DFT results

With scalar-relativistic CCSD(T), we obtain for an isolated Al⁰–Bi⁰ atom pair (lowest state found, impact parameter b = 0, vs. Ecm) (remark: not checked against measurements; lacks spin-orbit coupling, which matters here) a distance of closest approach (at 1 eV) of 1.992 Å, a distance of closest approach (at 3 eV) of 1.861 Å, a distance of closest approach (at 10 eV) of 1.634 Å, a distance of closest approach (at 30 eV) of 1.371 Å and a distance of closest approach (at 100 eV) of 1.074 Å.
Calculations on an isolated Kr⁰–Os⁰ atom pair (lowest state found, impact parameter b = 0, vs. Ecm) with scalar-relativistic MP2 (remark: not checked against measurements) yield a distance of closest approach (at 300 eV) of 0.938 Å, a distance of closest approach (at 1000 eV) of 0.692 Å and a distance of closest approach (at 3000 eV) of 0.510 Å.
With scalar-relativistic PBE0, we obtain for an isolated pair of neutral Li and Ge atoms (lowest electronic state found, head-on collision, by centre-of-mass energy) (remark: not checked against measurements) a distance of closest approach (at 1000 eV) of 0.2718 Å and a distance of closest approach (at 3000 eV) of 0.1616 Å.
Calculations on an isolated pair of neutral C and Ru atoms (lowest electronic state found, head-on collision, by centre-of-mass energy) with scalar-relativistic Hartree-Fock (remark: not checked against measurements) yield a distance of closest approach (at 1 eV) of 1.331 Å, a distance of closest approach (at 3 eV) of 1.281 Å, a distance of closest approach (at 10 eV) of 1.153 Å, a distance of closest approach (at 30 eV) of 0.996 Å, a distance of closest approach (at 100 eV) of 0.801 Å and a distance of closest approach (at 300 eV) of 0.609 Å.
With scalar-relativistic ωB97M-V, we obtain for an isolated S⁰–Kr⁰ atom pair (lowest state found, impact parameter b = 0, vs. Ecm) (remark: not checked against measurements) a distance of closest approach (at 1 eV) of 2.174 Å, a distance of closest approach (at 3 eV) of 1.845 Å, a distance of closest approach (at 10 eV) of 1.572 Å, a distance of closest approach (at 30 eV) of 1.323 Å, a distance of closest approach (at 100 eV) of 1.040 Å and a distance of closest approach (at 300 eV) of 0.765 Å.
Calculations on an isolated F⁰–Pb⁰ atom pair (lowest state found, impact parameter b = 0, vs. Ecm) with scalar-relativistic MP2 (remark: not checked against measurements) yield a distance of closest approach (at 300 eV) of 0.745 Å, a distance of closest approach (at 1000 eV) of 0.524 Å and a distance of closest approach (at 3000 eV) of 0.3552 Å.
Calculations on an isolated Mg⁰–Cl⁰ atom pair (lowest state found, impact parameter b = 0, vs. Ecm) with scalar-relativistic Hartree-Fock (remark: not checked against measurements) yield a distance of closest approach (at 1000 eV) of 0.4003 Å and a distance of closest approach (at 3000 eV) of 0.2419 Å.
With scalar-relativistic PBE0, we obtain for an isolated Be⁰–Bi⁰ atom pair (lowest state found, impact parameter b = 0, vs. Ecm) (remark: not checked against measurements) a distance of closest approach (at 300 eV) of 0.627 Å, a distance of closest approach (at 1000 eV) of 0.4103 Å and a distance of closest approach (at 3000 eV) of 0.2619 Å.